Computed values

Ag13Al2 [P-1]; r2SCAN; states at the Fermi level per eV per atom of its element (Ag 4d): 0.044; states at the Fermi level per eV per atom of its element (Al 3p): 0.52
tetragonal AgGeMg2Se4 [I-42m, No. 121]; r2SCAN+rVV10; mean Bader charge (Ag): 0.31 e; mean Bader charge (Mg): 1.65 e; mean Bader charge (Ge): 0.84 e; mean Bader charge (Se): -1.11 e